{"formula": "HfNbO4", "sg": "P21/c", "xc": "PBE", "remark": "doubtful", "electronic density of states near the Fermi level (within about 0.4 eV) [states/eV per atom]": 0.533}
{"formula": "L10 AgAu", "xc": "RPBE", "electronic density of states near the Fermi level (within about 0.4 eV) [states/eV per atom]": 0.283, "isotropic shear modulus μ (Hill approximation) [GPa]": 24.37, "isotropic Young's modulus in the Voigt–Reuss–Hill (VRH) scheme [GPa]": 67.11, "mixing enthalpy (reference states: Au and Ag, both in space group Fm-3m) [meV atom⁻¹]": -57.23}
{"formula": "TiNbCN", "sg": "R3m", "xc": "PBEsol", "electronic density of states near the Fermi level (within about 0.4 eV) [states/eV per atom]": 0.338}
{"formula": "Y2Al3SnSi", "sg": "Cm", "case": "As dopant on a Sn site (As_Sn), site fraction 1/4", "xc": "PBEsol", "electronic density of states near the Fermi level (within about 0.4 eV) [states/eV per atom]": 0.288}
{"formula": "Hf2ZrSTe5", "sg": "Cm", "xc": "r2SCAN+D3(BJ)", "electronic density of states near the Fermi level (within about 0.4 eV) [states/eV per atom]": 0.201}
{"formula": "C15b MgCu4Sn", "case": "Zn dopant on a Cu site (Zn_Cu), site fraction 1/16", "xc": "PBEsol", "electronic density of states near the Fermi level (within about 0.4 eV) [states/eV per atom]": 0.129}
{"formula": "NbMoSe4", "sg": "P-3m1", "xc": "LAK", "remark": "doubtful", "electronic density of states near the Fermi level (within about 0.4 eV) [states/eV per atom]": 0.355}
{"formula": "Cu8SbAs3", "sg": "Amm2", "case": "Sn dopant on an As site (Sn_As) (site 1 of 2), site fraction 1/6", "xc": "PBE", "electronic density of states near the Fermi level (within about 0.4 eV) [states/eV per atom]": 0.320}
{"formula": "LiBeIrCu", "sg": "F-43m", "xc": "RPBE", "electronic density of states near the Fermi level (within about 0.4 eV) [states/eV per atom]": 0.262}
{"formula": "LaPd2Sb2", "sg": "P4/nmm", "case": "Li dopant on a Pd site (Li_Pd) (4-fold site), dopant: Li, 25%", "xc": "optB86b-vdW", "remark": "doubtful: the average over energy may be far from the value at the Fermi level itself, and can even change the other way", "electronic density of states near the Fermi level (within about 0.4 eV) [states/eV per atom]": 0.384}
{"formula": "NbSnS2", "sg": "P63/mmc", "case": "neutral antisite Sn on the Nb sublattice (Sn_Nb), supercell size: 32 atoms", "xc": "PBEsol", "electronic density of states near the Fermi level (within about 0.4 eV) [states/eV per atom]": 0.388}
{"formula": "Mg3CuO4", "sg": "Pm-3m", "xc": "PBEsol", "electronic density of states near the Fermi level (within about 0.4 eV) [states/eV per atom]": 0.168}
{"formula": "Sn2Si3C4Ge", "sg": "P3m1", "case": "P dopant on a C site (P_C) (next to 3 Si and 1 Sn), site fraction 1/16", "xc": "PBE", "electronic density of states near the Fermi level (within about 0.4 eV) [states/eV per atom]": 0.114}
{"formula": "Pt4Pd4Te15S", "sg": "P3m1", "xc": "PW91", "electronic density of states near the Fermi level (within about 0.4 eV) [states/eV per atom]": 0.440}
{"formula": "Cu", "sg": "Fm-3m", "case": "neutral interstitial C (C_i), supercell size: 27 atoms", "xc": "r²SCAN", "electronic density of states near the Fermi level (within about 0.4 eV) [states/eV per atom]": 0.306}
{"formula": "TiNiSi4", "sg": "R-3m", "case": "neutral antisite Si on the Ti sublattice (Si_Ti), supercell size: 24 atoms", "xc": "PBE", "electronic density of states near the Fermi level (within about 0.4 eV) [states/eV per atom]": 0.357}
{"formula": "TaS2", "case": "neutral S monovacancy (V_S) in a sheet, supercell size: 36 atoms", "xc": "r²SCAN", "electronic density of states near the Fermi level (within about 0.4 eV) [states/eV per atom]": 0.289}
{"formula": "LaY3Se4", "sg": "Pm-3m", "case": "Zr substituting for La, 1 in 4", "xc": "LDA", "electronic density of states near the Fermi level (within about 0.4 eV) [states/eV per atom]": 0.520}
{"formula": "Nb3SnSe2S6", "case": "sheet", "xc": "WC", "electronic density of states near the Fermi level (within about 0.4 eV) [states/eV per atom]": 0.436}
{"formula": "Si7C", "sg": "Cm", "case": "neutral C-on-Si antisite (site 3 of 7), 32-atom cell", "xc": "GFN1-xTB (tight binding)", "electronic density of states near the Fermi level (within about 0.4 eV) [states/eV per atom]": 0.198}
{"formula": "MgGa2P2", "sg": "P63/mmc", "xc": "rSCAN", "electronic density of states near the Fermi level (within about 0.4 eV) [states/eV per atom]": 0.051}
{"formula": "CSi5", "sg": "C2/m", "xc": "MS2", "electronic density of states near the Fermi level (within about 0.4 eV) [states/eV per atom]": 0.033}
{"formula": "HfZrTiN3", "sg": "P3m1", "case": "neutral N monovacancy (V_N) (next to 3 Ti and 3 Zr), supercell size: 24 atoms", "xc": "vdW-DF-C09", "electronic density of states near the Fermi level (within about 0.4 eV) [states/eV per atom]": 0.384}
{"formula": "NiAs-type AuSn", "case": "Bi dopant on a Sn site (Bi_Sn), site fraction 1/16", "xc": "LAK", "remark": "doubtful", "electronic density of states near the Fermi level (within about 0.4 eV) [states/eV per atom]": 0.308}
{"formula": "ZrTaSi2", "sg": "R-3m", "case": "Mo dopant on a Zr site (Mo_Zr), site fraction 1/7", "xc": "r²SCAN", "electronic density of states near the Fermi level (within about 0.4 eV) [states/eV per atom]": 0.415}
{"formula": "Sr2NbTiO6", "sg": "P4/mmm", "xc": "RPBE", "electronic density of states near the Fermi level (within about 0.4 eV) [states/eV per atom]": 0.197}
{"formula": "PdCuIn4", "sg": "I422", "xc": "revPBE", "electronic density of states near the Fermi level (within about 0.4 eV) [states/eV per atom]": 0.421}
{"formula": "Nb4MnC2S4", "sg": "P2/m", "xc": "LAK", "electronic density of states near the Fermi level (within about 0.4 eV) [states/eV per atom]": 0.331, "spin polarization P close to the Fermi level [%]": 5.26, "maximum local spin moment [μB]": 3.728}
{"formula": "TaMoS2Se2", "sg": "P3m1", "case": "under -1.5% of biaxial strain in the (0001) plane", "xc": "PBE+D3(BJ)", "remark": "doubtful: the average over energy may be far from the value at the Fermi level itself, and can even change the other way", "electronic density of states near the Fermi level (within about 0.4 eV) [states/eV per atom]": 0.357}
{"formula": "Si3C", "sg": "P3m1", "case": "neutral antisite Si on the C sublattice (Si_C) (site 1 of 3), supercell size: 36 atoms", "xc": "PBEsol", "electronic density of states near the Fermi level (within about 0.4 eV) [states/eV per atom]": 0.182}
{"formula": "Ni4InSb", "sg": "P-6m2", "case": "neutral antisite In on the Sb sublattice (In_Sb), supercell size: 36 atoms", "xc": "PBE", "electronic density of states near the Fermi level (within about 0.4 eV) [states/eV per atom]": 0.659}
{"formula": "AlSb", "case": "Sn dopant on a Sb site (Sn_Sb) in a sheet, site fraction 1/18", "xc": "PBEsol", "electronic density of states near the Fermi level (within about 0.4 eV) [states/eV per atom]": 0.505}